Simulation summary

compound & case & functional & remark & favoured charge state q at EF = E_VBM of β-Ga2O3 [e] & stable charge with the Fermi level at the CBM of β-Ga2O3 [e] \\
\hline
O vacancy defect near the interface of an amorphous SiO2 film with a β-Ga2O3(010) substrate & 3.7 Å into the β-Ga2O3 from interface 1, at a site bonded to 3 Ga & DFT (r2SCAN) & one site in one model; shallow levels aren't counted & 2 & 0.00 \\